Computed values

- Ti3InO6 (#146): DFT (PBE) net magnetic moment μ 0.30 μ_B/atom
- CuNi3, (111) slab, ca. 8 Å thick, outermost copper exchanged for platinum: DFT (r2SCAN) net magnetic moment μ 0.60 μ_B/atom